Q: What does DFT-r2SCAN give for tristrontium aluminate (I4/mmm)?
A: The mean on-site interatomic force constant (IFC) for Sr is 148 N/m, the mean on-site interatomic force constant (IFC) for Al is 322 N/m and the mean on-site interatomic force constant (IFC) for O is 185 N/m.

Task: estimate the r²SCAN+rVV10 result for Na3ErCl6 (P21/c).
Answer: mean on-site interatomic force constant (IFC) for Na 31 N/m, mean on-site interatomic force constant (IFC) for Er 181 N/m and mean on-site interatomic force constant (IFC) for Cl 61 N/m

Q: What does DFT-r2SCAN give for PrTaO4 (P21/c)?
A: The mean on-site interatomic force constant (IFC) for Pr is 206 N/m, the mean on-site interatomic force constant (IFC) for Ta is 477 N/m and the mean on-site interatomic force constant (IFC) for O is 210 N/m.

Q: What does r²SCAN+rVV10 give for YAsS4 (P-1)?
A: The mean on-site interatomic force constant (IFC) for Y is 129 N/m, the mean on-site interatomic force constant (IFC) for As is 325 N/m and the mean on-site interatomic force constant (IFC) for S is 133 N/m.

Task: estimate the DFT-r2SCAN result for Sc3InN2 (P63/mmc).
Answer: mean on-site interatomic force constant (IFC) for Sc 201 N/m, mean on-site interatomic force constant (IFC) for In 77 N/m and mean on-site interatomic force constant (IFC) for N 181 N/m

Q: What does r²SCAN+rVV10 give for RbAuBr3 (C2/m)?
A: The mean on-site interatomic force constant (IFC) for Rb is 16 N/m, the mean on-site interatomic force constant (IFC) for Au is 164 N/m and the mean on-site interatomic force constant (IFC) for Br is 67 N/m.

Task: estimate the r²SCAN+U result for MgNiW2O8 (P1).
Answer: mean on-site interatomic force constant (IFC) for Mg 171 N/m, mean on-site interatomic force constant (IFC) for Ni 163 N/m, mean on-site interatomic force constant (IFC) for W 812 N/m and mean on-site interatomic force constant (IFC) for O 275 N/m

Q: What does DFT-r2SCAN give for chromium dinitride (P-6m2)?
A: The mean on-site interatomic force constant (IFC) for Cr is 590 N/m and the mean on-site interatomic force constant (IFC) for N is 445 N/m.

Q: What does DFT-r2SCAN give for RbCu3S2 (C2/m)?
A: The mean on-site interatomic force constant (IFC) for Rb is 35 N/m, the mean on-site interatomic force constant (IFC) for Cu is 61 N/m and the mean on-site interatomic force constant (IFC) for S is 114 N/m.

Q: What does DFT-r2SCAN give for Ga2SiSe (I-42d)?
A: The mean on-site interatomic force constant (IFC) for Ga is 135 N/m, the mean on-site interatomic force constant (IFC) for Si is 198 N/m and the mean on-site interatomic force constant (IFC) for Se is 116 N/m.

Q: What does r²SCAN+rVV10 give for barium thioaluminate (Cccm)?
A: The mean on-site interatomic force constant (IFC) for Ba is 69 N/m, the mean on-site interatomic force constant (IFC) for Al is 216 N/m and the mean on-site interatomic force constant (IFC) for S is 144 N/m.

Task: estimate the DFT-r2SCAN result for BaSr5O6 (C2/m).
Answer: mean on-site interatomic force constant (IFC) for Ba 111 N/m, mean on-site interatomic force constant (IFC) for Sr 115 N/m and mean on-site interatomic force constant (IFC) for O 83 N/m

Q: What does r²SCAN+U give for Mg3Ni5O8 (R-3m)?
A: The mean on-site interatomic force constant (IFC) for Mg is 180 N/m, the mean on-site interatomic force constant (IFC) for Ni is 204 N/m and the mean on-site interatomic force constant (IFC) for O is 184 N/m.

Task: estimate the DFT-r2SCAN result for NaP2 (C2/m).
Answer: mean on-site interatomic force constant (IFC) for Na 27 N/m and mean on-site interatomic force constant (IFC) for P 181 N/m

Task: estimate the r²SCAN+rVV10 result for Cs5AuBr4 (I4/mmm).
Answer: mean on-site interatomic force constant (IFC) for Cs 26 N/m, mean on-site interatomic force constant (IFC) for Au 18 N/m and mean on-site interatomic force constant (IFC) for Br 25 N/m

Task: estimate the r²SCAN+U result for InCrVF6 (P312).
Answer: mean on-site interatomic force constant (IFC) for In 23 N/m, mean on-site interatomic force constant (IFC) for Cr 444 N/m, mean on-site interatomic force constant (IFC) for V 248 N/m and mean on-site interatomic force constant (IFC) for F 119 N/m